Computed values

According to PBEsol, wurtzite AlSb in P63mc (+1% biaxial strain in the (11-20) plane) (remark: doubtful) has an electron effective mass of 0.15 m_e. In the lab, unstrained AlSb (F-43m) shows an electron mass of 0.3 m_e (approximate). At the LDA level, InGaAlP3 in P3m1 shows an electron effective mass of 0.12 m_e. At the PBE+D3(BJ) level, a 2D form of Bi4S3Te3 (+0.8% equibiaxial in-plane strain) shows an electron effective mass of 0.14 m_e. At the PBEsol level, TiGeO4 in P21/c shows an electron effective mass of 1.12 m_e.